First-principles data

Sc3IrGa2AlGe2 (Amm2) / PET-OMAD-S (machine-learned potential) / B0: 104 GPa
Au₅Cu₃ intermetallic (P4/mmm) / PET-OMAD-S (machine-learned potential) / B0: 156 GPa